AlIn$_3$N$_4$ [P3m1]; GGA-PBE; calculated gap between filled and empty levels: 0.189 eV